{"compound": "full-Heusler AlFeCo2", "system": "point defect Ge_Fe, 1-in-8 replacement", "method": "LDA", "remark": "doubtful: it includes the strain energy of another functional's geometry", "substitution energy [eV]": -0.5}
{"compound": "ZnHg2CdTe4", "space_group": "P-42m", "system": "point defect Mg_Zn, 1-in-4 replacement", "method": "HSE", "substitution energy [eV]": -0.8}
{"compound": "chalcopyrite SnCdAs2", "system": "point defect Mg_Cd, 1-in-8 replacement", "method": "HSE", "remark": "doubtful: it includes the strain energy of another functional's geometry", "substitution energy [eV]": -0.8}
{"compound": "MgBi2O6", "space_group": "P42/mnm", "system": "Fe substituting for Bi, 1 in 8", "method": "HSE", "substitution energy [eV]": 0.9}
{"compound": "Ni2Pt9Rh", "space_group": "P4/mmm", "system": "point defect Mn_Ni, 1-in-8 replacement", "method": "GGA-PBEsol", "substitution energy [eV]": -1.0}
{"compound": "CoTi", "space_group": "Pm-3m", "system": "point defect Pd_Co, 1-in-16 replacement", "method": "PET-OMat-S (machine-learned potential)", "substitution energy [eV]": 0.2}
{"compound": "tetragonal InTe", "space_group": "I4/mcm", "system": "I substituting for Te, 1 in 16", "method": "GGA-PBEsol", "remark": "doubtful: it includes the strain energy of another functional's geometry", "substitution energy [eV]": 0.0}
{"compound": "Zn3Cu2Y", "space_group": "P6/mmm", "system": "point defect Gd_Y, 1-in-6 replacement", "method": "HSE", "substitution energy [eV]": 0.2}
{"compound": "D022 Al3Ti", "space_group": "I4/mmm", "system": "point defect Sc_Al (site 1 of 2), 1-in-27 replacement", "method": "PET-OMat-S (machine-learned potential)", "substitution energy [eV]": 0.4}
{"compound": "Y2BaO4", "space_group": "Fd-3m", "system": "point defect Rb_Ba, 1-in-8 replacement", "method": "PET-OMat-S (machine-learned potential)", "substitution energy [eV]": 3.3}
{"compound": "YZn6Ga2", "space_group": "P4/mmm", "system": "Ti substituting for Y, 1 in 4", "method": "r²SCAN", "substitution energy [eV]": 2.2}
{"compound": "Ag3MgCa2", "space_group": "P-3m1", "system": "point defect Na_Ca (site 2 of 3), 1-in-12 replacement", "method": "MACE-MPA-0 (machine-learned potential)", "substitution energy [eV]": 0.8}
{"compound": "NiAs-type TiSe", "space_group": "P63/mmc", "system": "point defect Pt_Ti, 1-in-18 replacement", "method": "r²SCAN-L", "remark": "doubtful: it includes the strain energy of another functional's geometry", "substitution energy [eV]": 2.3}
{"compound": "Sr4N2BrI", "space_group": "R-3m", "system": "point defect P_N, 1-in-8 replacement", "method": "MS-PBEl", "remark": "doubtful: it includes the strain energy of another functional's geometry", "substitution energy [eV]": -0.9}
{"compound": "Ga3AlP3Sb", "space_group": "Amm2", "system": "Sn substituting for Al, 1 in 4", "method": "r²SCAN+rVV10", "substitution energy [eV]": 1.9}
{"compound": "Zn2PtCo", "space_group": "P4/mmm", "system": "point defect Al_Zn, 1-in-16 replacement", "method": "r²SCAN+rVV10", "substitution energy [eV]": -0.8}